DFT results

Calculations on Nb_W at the (112) CTB in tungsten in Im-3m with PBEsol on r2SCAN geometries (remark: not checked against measurements) yield a segregation energy (on the site nearest the fault plane, negative if bound) of 0.037 eV.

Calculations on Ti on Ge's site at the I3 (T2) stacking fault on (0001) in Ge in P63/mmc (charge 0) with r2SCAN (VASP) (remark: not checked against measurements) yield a segregation energy (on the site nearest the fault plane, negative if bound) of 0.089 eV, a segregation energy (on the lowest site near the fault, negative if bound) of 0.073 eV and a change in the fault energy per 1% of sites (estimated for a dilute random solution) of 8.6 mJ/m².

Calculations on Ti_Al at the (111) intrinsic stacking fault in aluminium phosphide in F-43m (defect charge of +1) with r2SCAN (VASP) (remark: not checked against measurements; uncertain by about 0.005 eV from the potential step across the fault) yield a segregation energy (on the site nearest the fault plane, negative if bound, from the side of the polar fault on which the guest's energy is lower) of 0.001 eV and a segregation energy (on the lowest site near the fault, negative if bound, from the side of the polar fault on which the guest's energy is lower) of -0.010 eV.

Calculations on Cl substituting for one Si atom in the outermost atomic layer of Si-terminated IrSi(011) (axis convention b < a < c, Cl relaxes away from the substitutional site) with r2SCAN+rVV10 on rescaled rev-vdW-DF2 geometries (remark: the same calculation in rev-vdW-DF2 missed its lab check on pure metals; reference state: a whole plane shifted sideways, so it may depend on the slab's size) yield a segregation energy (from the like site 4.5 Å deep, negative if this site is favored) of -3.14 eV.

With r2SCAN (VASP), we obtain for Sb_As at the (111) CTB in boron arsenide in F-43m (twinned by rotation, not reflection, net charge 0) (remark: not checked against measurements) a segregation energy (on the site nearest the fault plane, negative if bound) of -0.065 eV and a change in the fault energy per 1% of sites (of the As sites, estimated for a dilute random solution) of -0.4 mJ/m².

With r2SCAN, we obtain for Ge_Cu at the (111) extrinsic stacking fault in copper in Fm-3m (remark: not checked against measurements) a segregation energy (on the site nearest the fault plane, negative if bound) of -0.093 eV.

With PBEsol on r2SCAN geometries, we obtain for B_In at the (10-10) IDB* inversion domain boundary in indium(III) nitride in P6_3mc (defect charge of 0) (remark: not checked against measurements) a segregation energy (on the site nearest the fault plane, negative if bound) of -0.181 eV.

With r2SCAN, we obtain for Y_Mo at the (112) CTB in molybdenum in Im-3m (remark: not checked against measurements) a segregation energy (on the site nearest the fault plane, negative if bound) of -0.199 eV and a segregation energy (on the lowest site near the fault, negative if bound) of -0.227 eV.